DFT results

When NiPrAs2 (P21/m) is calculated with r²SCAN, the density is 7.28 g/cc and the D(EF) is 0.797 per eV per atom.